First-principles data

Task: estimate the DD-r2SCANH with spin-orbit coupling result for Na3Ba3GaAs4 (P63mc).
Answer: computed electronic band gap 1.16 eV